Formula & Space group & Case & Theory & Surface energy [J/m²] \\
\hline
(10-1)-oriented double perovskite Ca2AlTaO6 surface & - & terminated by 2 O, with O beneath & r2SCAN & 1.62 \\
(101)-oriented Zr5Al3 surface & I4/mcm, No. 140 & Zr-terminated, with Al beneath & r2SCAN & 1.79 \\
Na2Zn(OH)4 (sodium tetrahydroxozincate) & P21/c, No. 14 & (10-1) surface, NaO-terminated, with H beneath & r2SCAN & 0.43 \\
(101)-oriented Nb8Ru surface & I4/mmm, No. 139 & terminated by 3 Nb, with Nb2Ru beneath & r2SCAN & 2.62 \\
(110)-oriented Fe2CoGe surface & F-43m, No. 216 & Fe2CoGe-terminated, with Fe2CoGe beneath & r2SCAN & 1.85 \\
(110)-oriented Ag5SiO4 surface & Pnnm, No. 58 & terminated by 2 O (out of Ag2O2), with 2 Ag (out of Ag2O2) and Si beneath & r2SCAN & 0.55 \\
(100)-oriented rock-salt scandium monosulfide surface & - & ScS-terminated, with ScS beneath & r2SCAN & 0.59 \\
K3FeO4 & Pnma & (001) surface, ending in K2O over O & r2SCAN+U & 0.39 \\